- Ba4RhAsBrCl [P2/m], under uniaxial strain of +1% in the [010] direction: SevenNet-0 (machine-learned potential) volume 36.9 Å^3/atom